Computed values

Calculations on a sheet of In$_6$Se$_5$S (biaxial strain ε$_∥$ = +2%) with MS2 yield a calculated min. direct gap of 1.612 eV. With PBE+D3(BJ), we obtain for InGa$_3$Te$_2$Se$_2$ [P3m1, No. 156] a lowest optical phonon frequency at Γ (imaginary shown as negative) of 21.00 1/cm. Calculations on ordered Na$_2$S$_{0.5}$Se$_{0.5}$ [P4/mmm, No. 123] with AM05 (remark: doubtful) yield a harmonic average of the effective mass of holes over crystal directions of 0.869 m_e. With DFT-LDA, we obtain for Cd$_2$AsCl [P3m1, No. 156] a bulk modulus B of 37 GPa.